Calculated properties

Q: What does G0W0@ωB97X-D3(BJ)//ωB97X-D3(BJ) give for gaseous HfBr(NMe2)3 (name: bromotris(dimethylamido)hafnium) (remark: not checked against measurements)?
A: The binding energy of occupied level 7 (counted from the highest, with levels of like energy grouped) is 13.9 eV, the binding energy of occupied level 8 (counted from the highest, with levels of like energy grouped) is 15.1 eV, the binding energy of occupied level 9 (counted from the highest, with levels of like energy grouped) is 15.6 eV, the binding energy of occupied level 10 (counted from the highest, with levels of like energy grouped) is 16.1 eV, the binding energy of occupied level 11 (counted from the highest, with levels of like energy grouped) is 19.9 eV and the binding energy of occupied level 12 (counted from the highest, with levels of like energy grouped) is 22.5 eV.

Task: estimate the G0W0@ωB97X-D3(BJ)//ωB97X-D3(BJ) result for gaseous Ni(acac) (name: (acetylacetonato)nickel) (remark: not checked against measurements).
Answer: binding energy of occupied level 7 (counted from the highest, with levels of like energy grouped) 8.4 eV, binding energy of occupied level 8 (counted from the highest, with levels of like energy grouped) 8.6 eV, binding energy of occupied level 9 (counted from the highest, with levels of like energy grouped) 8.9 eV, binding energy of occupied level 10 (counted from the highest, with levels of like energy grouped) 9.0 eV, binding energy of occupied level 11 (counted from the highest, with levels of like energy grouped) 10.2 eV and binding energy of occupied level 12 (counted from the highest, with levels of like energy grouped) 11.1 eV

Q: What does G0W0@ωB97X-D3(BJ)//ωB97X-D3(BJ) give for gaseous BF2I (name: difluoroiodoborane) (remark: not checked against measurements)?
A: The binding energy of occupied level 7 (counted from the highest, with levels of like energy grouped) is 20.6 eV, the binding energy of occupied level 8 (counted from the highest, with levels of like energy grouped) is 22.3 eV, the binding energy of occupied level 9 (counted from the highest, with levels of like energy grouped) is 38.5 eV and the binding energy of occupied level 10 (counted from the highest, with levels of like energy grouped) is 39.3 eV.

Q: What does G0W0@ωB97X-D3(BJ)//ωB97X-D3(BJ) give for gaseous YHCl2 (name: dichlorohydridoyttrium) (remark: not checked against measurements)?
A: The binding energy of occupied level 7 (counted from the highest, with levels of like energy grouped) is 34.1 eV.